Calculated properties

With HSE06, we obtain for Li$_{4}$SrSb$_{2}$ [R-3m] a mean atomic volume of 23.0 Å³/atom. Calculations on Cs$_{2}$AuCl [R3m] with PET-MAD-S 1.6 (machine-learned potential) yield a Hill-averaged shear modulus G$_{H}$ of 4.66 GPa, a modulus of elasticity (Hill average) of 12.33 GPa, an elastic stiffness constant C$_{11}$ of 14.53 GPa, an elastic stiffness constant C$_{12}$ of 8.56 GPa, an elastic stiffness constant C$_{13}$ of 10.03 GPa and an elastic stiffness constant C$_{33}$ of 21.28 GPa. With HSE06, we obtain for Pt3RhCu2Al6 [I4mm] (+2% biaxial strain in the (001) plane) a theoretical VBM–CBM gap of 0.00 eV. With HISS, we obtain for Sn$_{2}$Ge$_{3}$Si$_{3}$ [Amm2] a mean atomic volume of 24.1 Å³/atom. Calculations on TlAs [P4/nmm] with MS-PBEl (remark: doubtful) yield a density of states N(E) averaged over approximately E$_{F}$ ± 0.2 eV of 0.386 states/eV per atom. Calculations on RuAsSe [P2$_{1}$/c] with PBEsol (remark: without LO-TO splitting) yield a highest phonon wavenumber at q = 0 (without LO–TO splitting) of 312 cm⁻¹. With optB86b-vdW, we obtain for tetradymite-type Bi2Te2Se [R-3m] (-1.5% uniaxial strain along [1-100]) a mean atomic volume of 32.5 Å³/atom. With HSE06, we obtain for Ca$_{4}$N$_{2}$ClI [R-3m] (-2.4% biaxial strain in the (11-20) plane) a unit cell dimension a of 3.674 Å, a lattice parameter c of 40.67 Å, a theoretical density of 3.610 g/cm^3, a mean NN distance of 2.567 Å, a shortest bond length from Cl to its first coordination sphere of 2.903 Å and a distance from Cl to its farthest first-shell neighbor of 2.941 Å. Calculations on Ga$_{2}$BP$_{3}$ [I-4m2] with PBEsol yield a hole effective mass (harmonic mean over directions) of 0.235 m₀, a Hill-averaged shear modulus G$_{H}$ of 68.20 GPa, a modulus of elasticity (Hill average) of 168.3 GPa, an elastic stiffness constant C$_{11}$ of 201.4 GPa and an elastic stiffness constant C$_{12}$ of 37.34 GPa. With PET-MAD-S 1.6+D3(BJ) (machine-learned potential), we obtain for Cd4SSe2Te [I-42m] a frequency of the lowest Γ-point optical mode (negative values denote imaginary frequencies) of 37.17 cm⁻¹, a lattice thermal conductivity at room temperature, averaged over x, y and z of 4.469 W/(m K), a κ$_{lat}$ ⊥ c at room temperature of 4.449 W/(m K), a lattice thermal conductivity in the c direction at room temperature of 4.509 W/(m K) and an isotropic average of the lattice thermal conductivity tensor at room temperature in the absence of isotopic disorder of 4.525 W/(m K). Calculations on SnPb4S2Te3 [Cm] with N12-SX yield a theoretical VBM–CBM gap of 0.71 eV. Calculations on Ca4PSbBr2 [P2/m, No. 10] with r2SCAN+SOC yield a mean atomic volume of 29.6 Å³/atom. With HSE06, we obtain for InAlS$_{3}$ [R32] a theoretical VBM–CBM gap of 2.48 eV. With BEEF-vdW, we obtain for Ta$_{3}$Mo$_{2}$Rh [P4/mmm] a theoretical VBM–CBM gap of 0.00 eV. Calculations on Hf2Zr2VMoNi2 [I4mm] with PET-OMat-S (machine-learned potential) yield a mean atomic volume of 17.4 Å³/atom. Calculations on Zr$_{3}$Pt$_{2}$RhZn$_{3}$ [P-62m] with r2SCAN+SOC yield a formation energy from the elements of -0.82 eV/atom. Calculations on Al$_{3}$BN$_{2}$P$_{2}$ [P3m1] with vdW-DF-cx yield a mean atomic volume of 13.3 Å³/atom. With rVV10, we obtain for SrPbMg2O2S2 [P3m1] a mean atomic volume of 20.6 Å³/atom. Calculations on CsZnSb [P-6m2] with PBEsol yield a frequency of the lowest Γ-point optical mode (negative values denote imaginary frequencies) of 54.96 cm⁻¹. With EAM (force field), we obtain for WPt$_{5}$ [P-62m] (+2% uniaxial strain along [1-100]) a mean atomic volume of 15.8 Å³/atom. With PBEsol+D3(BJ), we obtain for SrCaZnBiAs [Cmc2$_{1}$] (remark: doubtful: it includes the strain energy of another functional's geometry) a mixing energy relative to SrCaZnAs$_{2}$ and SrCaZnBi$_{2}$ in the Cmc21 structure of -2.232 meV/atom. With HSE06, we obtain for Mg$_{4}$ZnO$_{5}$ [I4/mmm] (+2.4% biaxial strain in the (001) plane, other dimensions held) a theoretical smallest valence-to-conduction band gap at the same k-point of 5.086 eV. With PBEsol, we obtain for Sr$_{2}$Au$_{2}$AsP [Amm2] a mixing energy relative to SrAuP and SrAuAs in the Cmc21 structure of 1.491 meV/atom. Calculations on Sc$_{2}$HfZn$_{6}$ [P6/mmm] with HSE06 (remark: doubtful: it includes the strain energy of another functional's geometry) yield a formation energy from the elements of -0.31 eV/atom. Calculations on CsCuCdTe$_{2}$ [Cmme] with LDA (remark: doubtful: it includes the strain energy of another functional's geometry) yield a formation energy from the elements of -0.44 eV/atom. Calculations on YCrF$_{6}$ [R-3] with HSE06 yield a maximum local spin moment of 2.579 Bohr magnetons. With HSE06, we obtain for In$_{4}$AlP$_{4}$Sb [Imm2] a theoretical smallest valence-to-conduction band gap at the same k-point of 0.965 eV. With HSE06, we obtain for Hf$_{3}$V$_{3}$C$_{2}$N$_{4}$ [P3m1] a formation energy from the elements of -1.15 eV/atom. With PET-OMAD-S (machine-learned potential), we obtain for Sc$_{4}$AlGa$_{3}$ [Cm] (at 10 GPa) a frequency of the lowest Γ-point optical mode (negative values denote imaginary frequencies) of -27.10 cm⁻¹. Calculations on ScAu$_{2}$AgGa$_{2}$ [P-3m1] (on the lattice of YAu2AgGa2) with PBEsol yield a c-axis resistivity–mean free path product of 11.26 10⁻¹⁶ Ω m². With rVV10, we obtain for NaSnCl$_{3}$ [Cmc2$_{1}$] a frequency of the lowest Γ-point optical mode (negative values denote imaginary frequencies) of 33.36 cm⁻¹. Calculations on AlGaSe$_{5}$ [I-4] (at 2 GPa) with PBEsol (remark: without LO-TO splitting) yield a highest phonon wavenumber at q = 0 (without LO–TO splitting) of 376 cm⁻¹.